Calculated properties

At the PBEsol level, Ta on the Nb site in orthorhombic perovskite NbKO$_{3}$ (1/8 substitution) shows a substitution energy of -0.66 eV.
At the r2SCAN level, a neutral vacancy on the Pt sublattice in PtHfSi$_{2}$ (Pmn2$_{1}$, orthorhombic) (32-atom cell, chemical potentials of the pure elements) shows a formation energy of 2.00 eV.
According to r2SCAN, a neutral I vacancy (site 2 of 5) in Cs2Hg3I8 (Cm) (26-atom cell) has a mean outward NN displacement Δr around the defect of -0.074 angstrom and a greatest distance moved by any host atom of 0.155 angstrom.
According to N12-SX, Sc$_{6}$TeO$_{12}$ (R$\bar{3}$, rhombohedral) has a calculated direct gap E$_{g}$,dir of 5.702 eV.